1. WSi2 (tungsten silicide) [I4/mmm, no. 139], randomly placed W atoms on Si sites, 3.2 defects per 100 lattice sites, i.e. 5% of the Si sublattice: PBEsol shortest W–W distance 2.41 Å, d_min(W–Si) 2.45 Å, shortest Si–Si distance 2.51 Å